Calculated properties

* Nb3Ir (Pm-3n), Cr substituting for Nb, 1 in 24: PBEsol substitutional energy 0.8 eV